First-principles data

| formula | system | functional | stockholder (Hirshfeld) charge on W [e] | Hirshfeld spin on W |
|---|---|---|---|---|
| gaseous W(CO)5(CNMe)⁻ | doublet, in loosely held pieces, anion of: pentacarbonyl(methyl isocyanide)tungsten | ωB97X-D3(BJ) | -0.05 | 0.35 |